Computed values

With r2SCAN with HSE06 band edges, we obtain for Ir on Ti's site in Pb2ZrTiO6 [R3m] (remark: a further charge may be stable) a highest stable charge of 5 e and a lowest stable charge of -5 e.
With optB88-vdW//rev-vdW-DF2, we obtain for the reaction Ru(CH3)Cp(CO)2* → Ru(CH2)Cp(CO)2* + H* on Ru(0001) precovered with 10.1 O per nm² (1.59 nm² cell) (remark: the same calculation in rev-vdW-DF2 missed its lab check on clean surfaces' barriers; the clean surface was searched harder than the layer; it binds differently on the clean surface) an energy of the transition state less that on the clean surface, both relative to the gas of 2.41 eV.
With r2SCAN, we obtain for a complex of one oxygen vacancy and 2 hydrogen atoms near the interface of orthorhombic-phase Hf0.5Zr0.5O2(100) on amorphous SiO2 (in the amorphous SiO2, 1.9 Å away from interface 1) (remark: one site in one model; a metastable level in HSE06; the passivant doesn't stay bonded at the defect; the same calculation in HSE06 missed its lab check) a transition level above valence band of orthorhombic Hf0.5Zr0.5O2 (+1/0) of 0.92 eV and a transition level above valence band of orthorhombic Hf0.5Zr0.5O2 (-1/-2) of 3.21 eV.
Calculations on a C atom (bonded to H and 2 C; one of 5 alike) of intact adsorbed phenol on bare NiAl(110) (coverage 1.08 per nm²) with RPBE ΔSCF on r2SCAN+rVV10 geometries (remark: its lab check passed, but had no case like this) yield a core-level C 1s binding energy (from the Fermi level, calibrated to one measured line) of 284.57 eV.
Calculations on gaseous MoF5(hmds)⁻ (doublet, anion of: (bis(trimethylsilyl)amido)pentafluoromolybdenum) with ωB97X-D3(BJ) yield a Hirshfeld charge on the Mo atom of 0.91 e, a least positive Hirshfeld charge on one F atom of -0.35 e, a most positive Hirshfeld charge on one F atom of -0.26 e, a Hirshfeld charge on the bis(trimethylsilyl)amido ligand of -0.49 e, a Hirshfeld spin population on the Mo atom of 0.81 and a lowest Hirshfeld spin population on one F atom of 0.01.
Calculations on an In atom (bonded to 4 O; to 5 O without the defect; 2.35 Å from the defect) at an O vacancy holding one H (charge +1; as H on metal; the missing O was bonded to 2 In, 1 Ga and 1 Zn; nearest metals In at 2.0 Å, Zn at 2.1 Å, In at 2.4 Å, Ga at 3.0 Å and Ga at 3.3 Å) in amorphous phase of In-Ga-Zn-O with 1:3:2 cation stoichiometry with r2SCAN (remark: not checked against measurements; a learned potential made the glass; without the cell's charged background, about 0.2 eV higher per unit of positive charge; with the core hole its sign may differ) yield an initial-state In 1s binding-energy shift (relative to its element's mean in the defect-free film) of 0.16 eV and an initial-state In 1s binding-energy shift (relative to the same atom without the defect) of 0.41 eV.
With HSE06+D3(BJ), we obtain for an interstitial H defect in the near-interface region of an amorphous Al2O3/monolayer WSe2 stack (0.4 Å from interface 2 on the monolayer WSe2 side, q = +1: bonded to 1 O, q = -1: bonded to 2 Al) (remark: one site in one model; a metastable level; its depth differs with its charge; this method missed its lab check) a transition level above valence band of monolayer WSe2 (0/-1) of 0.05 eV, a transition level below conduction band of monolayer WSe2 (0/-1) of 1.70 eV, a transition level above valence band of amorphous Al2O3 (0/-1) of 2.25 eV and a transition level below conduction band of amorphous Al2O3 (0/-1) of 3.19 eV.
With r2SCAN-D4/SMD//B3LYP-D4, we obtain for the aqueous reaction H3PO4 + Cd(OH)(SeH)(H2O)2 → P(O)(OH)2(OCd(OH)(H2O)2) + SeH2 (undissociated molecules at 1 mol/L in pure water, no explicit solvent) (remark: checked against only a few measurements) a Gibbs energy of reaction at 25 °C of 9.0 kJ/mol.
Calculations on the As-As pair (As_Ge–As_Ge) in argutite (germanium(IV) oxide) (charge +1, spin 1/2, about C2v symmetry, nucleus: Ge with 6 O at 1.86 to 1.91 Å, 3.44 Å from the atom with the most spin, mean of 2 alike) with DD-PBE0 on HSE06 geometries (remark: this charge is never the stable one) yield a quadrupole coupling eQVzz/h of ⁷³Ge of 18.0 MHz and a net spin on the atom (in its Voronoi cell) of 0.006 electrons.
With r2SCAN with semicore states, we obtain for an In atom (bonded to 6 O at 2.10 to 2.38 Å) in amorphous In-Ga-O with In:Ga = 2:1 (defect-free, melt-quenched sample 4) (remark: such values missed their lab check, which had only other elements; a learned potential made the glass) a quadrupole coupling C_Q of ¹¹⁵In of -170 MHz.
Calculations on the band of the bend of OH bonded to Si (mixed with the motion of the slab's own bonds; the lower in wavenumber of 2 such; one mode per cell) at the reacting site after the step O-HfCl3* + MeNH2 → O-HfCl2(NHMe)* + HCl (earlier: HfCl4 binds at O-H and loses Cl as HCl) on alpha-cristobalite SiO2 (101) surface carrying 4.9 × 10¹⁴ single silanols/cm² (A_cell = 1.6 nm²) with r2SCAN+rVV10 (remark: not checked against measurements; the product may have lower forms; less sure, as it couples to atoms that were held) yield an infrared intensity (per cell, field normal to the surface) of 110 km/mol.
With HSE06-D3(BJ)//r2SCAN+rVV10, we obtain for the etch step (*Ge)(*Si)(*SiH)GeH + H2O(g) → (*Si)(*SiH)GeH(OH) + *GeH (H2O breaking the Ge-Ge back bond) on Si0.5Ge0.5(100)-(2×1), with one H on each dimer atom (at the Ge that starts bonded to H at 1.54, Si at 2.40, Si at 2.46 and Ge at 2.44 Å, whose 2.44 Å bond breaks, 1.22 nm² cell) (remark: not checked against measurements; one random arrangement of the alloy) an adsorption energy before reaction (negative if bound) of -0.24 eV and a reaction energy (from the separated reactants to the product) of 0.95 eV.
Calculations on an O atom (bonded to 3 In and 1 Zn at 1.95 to 2.31 Å) in amorphous In-Zn-O with In:Zn = 1:3 (defect-free, melt-quenched sample 7) with LAK on r2SCAN geometries (remark: such values missed their lab check; a learned potential made the glass) yield a quadrupole coupling C_Q of ¹⁷O of 2.38 MHz.
Calculations on Cd on Zn's site in MgZnO2 [Pmc21] (an ordered alloy) with DD-RSH-CAM (remark: not converged with the cell's size) yield an emission width at 300 K (electron capture at charge +1) of 0.68 eV.
Calculations on the reaction W-O + HCl → W-Cl + H-O of one molecule with one W-O bond in WO3 glass (transition structure for scission of a representative 1.81 Å bond in a 124° W–O–W bridge, target W bound to 4 O, departing O to 2 W) with r2SCAN+rVV10 (remark: a learned potential made the glass; its cells are open ones, with large voids; the attacked bond doesn't fully break) yield a Bader charge of the attacked W of 2.89 e, a Bader charge of the leaving O of -1.17 e, a Bader charge of the molecule's Cl of -0.48 e and a Bader charge of the transferred H of 0.51 e.
With r2SCAN, we obtain for La-site Bi in hexagonal lanthanum sesquioxide (spin-polarized, total moment 0 μB at charge state +2 and 1 μB at charge state +1) (remark: one charge is never the lowest (negative U); such energies were too low in their lab check) a vertical emission energy if radiative (electron capture at charge +2) of 1.77 eV.
With optB88-vdW on rev-vdW-DF2 geometries, we obtain for an ordered monolayer of the carboxylic acid C5H10O2 (R-COOH → RCOO* + ½ H2, R = butyl) on bare (0001) surface of θ-TaN ending in an Ta layer (remark: not checked against measurements; the uncoated surface has a lower, rebuilt form; a small difference, which magnifies errors; at one density or more, a carboxylate has bent over, and binds through its carbon too) a reaction energy per added molecule (on going from 3.84 to 4.48 per nm², negative if favourable) of -2.5 eV and a reaction energy per added molecule (on going from 4.48 to 5.38 per nm², negative if favourable) of -1.8 eV.
Calculations on the band of the Ti-Cl stretch of Cl bonded to Ti (mixed with the Ti-O stretch of OH bonded to Ga and Ti; the higher in wavenumber of 2 such; one mode per cell) at the reacting site after the step O-H* + TiCl4 → O-TiCl3* + HCl on amorphous InGaZnO4 with 6.9 OH/nm² (A_cell = 1.2 nm²) with PBEsol (remark: such values missed their lab check in r2SCAN+rVV10; one small patch, and a learned potential made the glass; the product may have lower forms) yield a harmonic wavenumber of 411 cm-1.
Calculations on (CH3)3CNH(ads) on Al3Ta(110) with Al termination and a precoverage of 17.2 Al/nm² (lateral cell area: 1.4 nm²) with rev-vdW-DF2 yield a net Bader charge on the adsorbate of -0.94 e, a work function change on adsorption of -0.55 eV and a highest harmonic wavenumber of the adsorbate of 3187 cm-1.
With DD-PBE0 on HSE06 geometries, we obtain for a vacancy of O next to a vacancy of O in theta-Al2O3 [C2/m] (charge +1, spin 1/2, on the O site with 3 Al at a mean 1.83 Å and the O site with 3 Al at a mean 1.79 Å, about C1 symmetry, nucleus: Al with 3 O at 1.77 to 1.82 Å, 2.62 Å from the atom with the most spin) (remark: this charge is never the stable one) a quadrupole coupling eQVzz/h of ²⁷Al of 9.94 MHz and a net spin on the atom (in its Voronoi cell) of 0.082 electrons.
With RPBE on r2SCAN+rVV10 geometries, we obtain for a t-phase (P42/nmc) HfO2(100) capacitor with shorted top and bottom Ir(110) electrodes (8-cation-layer film on the polar-phase lattice, indexed pseudocubically, 4-fold axis in the plane parallel to the polar phase's long axis, fcc Ir coherently strained to the film, sharp interfaces, monodomain) (remark: not checked against measurements) an out-of-plane electric field in the film (magnitude) of 0.2 MV/cm.
With LAK on r2SCAN geometries, we obtain for a Zn atom (bonded to 4 O at 1.89 to 2.05 Å) in amorphous phase of In-Ga-Zn-O with 1:3:6 cation stoichiometry (defect-free, melt-quenched sample 8) (remark: such values missed their lab check; a learned potential made the glass; the sign means little, as η is near 1) a quadrupole coupling C_Q of ⁶⁷Zn of -18.4 MHz.
With LAK on r2SCAN geometries, we obtain for a Ga atom (with a share of the trapped electrons; neighbours O at 1.95, 1.97, 1.99 and 2.04 Å; nearest metal Ga at 2.44 Å; 2.59 Å from the defect) at interstitial H (charge -1; as a hydroxyl; nearest metals Ga at 2.4 Å, Ga at 2.6 Å, Ga at 3.0 Å, Ga at 3.4 Å and Ga at 3.4 Å) in amorphous Ga2O3 (remark: such values missed their lab check; a learned potential made the glass; metals trap two of the electrons; includes a lasting rearrangement of the glass) a quadrupole coupling C_Q of ⁷¹Ga of -28.9 MHz and a field-gradient asymmetry η of 0.60.
Calculations on SiI3OCH(CH3)2* → CH3CH(CH3)O* + SiI3* on Si/Ti-terminated Ti5Si3(0001) with RPBE//rev-vdW-DF2 (remark: the program warned about an electronic state; an adsorbate has partly split; it probably has a faster way to split; further bonds break past the saddle) yield an activation barrier from the adsorbed reactant of 0.51 eV.
With r2SCAN+rVV10 on rescaled PBEsol geometries, we obtain for the surface step with line direction [1-11] on the (110) plane of tungsten silicide (C11b structure, unreconstructed single-layer step from the (4 3 -1) vicinal with 13.7 Å terraces, PBEsol lowest-energy edge termination at midway chemical potentials, least-coordinated atom Si (5 neighbours), stoichiometric) (remark: this method missed its lab check) a step formation energy per period of 402 meV and a step formation energy per length of 89.1 meV/Å.
With harmonic transition-state theory on rev-vdW-DF2, we obtain for the reaction Ti(CH3)2Cp2* → Ti(CH3)2(Cp)* + (Cp)* on Si-terminated C54-TiSi2(111) precovered with 13.2 H per nm² (lateral cell area: 1.82 nm²) (remark: this method missed its lab check on clean surfaces' barriers; the layer has a lower arrangement that the search missed; the surface itself rearranges; counts from the reactant's rearranged layer; the top may be too high, as its layer is in a higher form than the reactant's; the search may have missed a lower arrangement of the layer; may include a further rebuilding of the surface; a lower path may have been missed; may be too fast, as any rise to the separated fragments isn't counted) a log10 of the reaction probability per collision from the gas (300 °C, if the layer doesn't block it) of -15.3.
With r2SCAN molecular dynamics, we obtain for the recoil ejection of O from the surface of initially bare β-Si3N4(10-10), then modified (2 N replaced by 3 O: 0.8 per nm²) (kick along the outward normal to the O atom, which has 2 O-Si bonds to the surface and is outermost, 1.32 nm² cell at 0 K) (remark: not checked against measurements) an outward kinetic energy left to the O once it has escaped (estimated after a recoil of 9.445 eV) of 0.07 eV, an outward kinetic energy left to the O once it has escaped (estimated after a recoil of 9.964 eV) of 0.60 eV and an outward kinetic energy left to the O once it has escaped (estimated after a recoil of 12.03 eV) of 2.73 eV.
With binary-encounter-Bethe (BEB) theory on G0W0 levels//ωB97X-D3(BJ), we obtain for gaseous BrCl (name: bromine monochloride) (remark: this method missed its lab check) a peak total electron-impact ionization cross section of 7.57 Å².
Calculations on an O atom (of a hydroxyl; neighbours Ga at 1.89 Å (which has 5 O), In at 2.22 Å (6 O); H at 0.995 Å; 0.99 Å from the defect) at interstitial H (charge +1; as a hydroxyl; nearest metals Ga at 2.4 Å, Ga at 2.5 Å, In at 2.6 Å, In at 2.9 Å and In at 3.1 Å) in amorphous In-Ga-O with In:Ga = 1:2 (spectral broadening 1 eV, measured ZnO peak used as the energy calibration standard) with LAK with a full core hole on r2SCAN geometries (remark: such values missed their lab check; a learned potential made the glass) yield an onset of the O K-edge absorption (where the cross-section reaches 0.25 Mb) of 533.44 eV, a centroid of the O K-edge absorption (over 528 to 548 eV) of 539.76 eV, a peak energy of the O K-edge absorption (1st of 2 peaks) of 536.6 eV and a peak energy of the O K-edge absorption (2nd of 2 peaks) of 539.8 eV.
Calculations on an O atom (bonded to 2 In and 1 Ga at 1.83 to 2.15 Å) in amorphous phase of In-Ga-Zn-O with 2:3:1 cation stoichiometry (defect-free, melt-quenched sample 5) with LAK on r2SCAN geometries (remark: such values missed their lab check; a learned potential made the glass) yield a quadrupole coupling C_Q of ¹⁷O of 5.81 MHz.
Calculations on bulk GaP (F-43m) in which 1.56% of the gallium sites are occupied by tin (impurity density 3.9×10²⁰ cm⁻³) (periodic neutral impurities, r2SCAN lattice of the undoped host, spin-orbit coupling neglected) with LAK on r2SCAN geometries (remark: not checked against measurements; the sampled k-points may miss some valleys) yield a Fermi level above the conduction band edge (undoped host with as many electrons in jellium) of 0.138 eV.
With HISS, we obtain for H interstitial near the amorphous ZrO2/amorphous Al2O3 interface (0.3 Å inside a-Al2O3 from interface 2, coordinated by 1 O (q = +1) or 2 Zr (q = -1), EF = EV of a-ZrO2, H2 molecule reference) (remark: one site in one model; the H stays a proton, with its electrons on the stack's own atoms; not checked against measurements) a formation energy (charge 0) of 1.78 eV.